Computed values

| Compound | Case | Method | Remark | ΔBE(O 1s) relative to the O mean in the defect-free film [eV] |
|---|---|---|---|---|
| low-density a-InGaZnO<sub>4</sub> (ρ = 5.24 g/cm³) | O atom (of a hydroxyl; neighbours In at 2.14 Å (which has 5 O), In at 2.16 Å (5 O), Zn at 2.26 Å (5 O); H at 0.984 Å; 0.98 Å from the defect) at interstitial H (charge +1; as a hydroxyl; nearest metals In at 2.6 Å, Zn at 2.6 Å, Ga at 2.7 Å, In at 2.8 Å and Zn at 2.8 Å) | r2SCAN ΔSCF | a learned potential made the glass; without the cell's charged background, about 0.2 eV higher per unit of positive charge | 1.69 |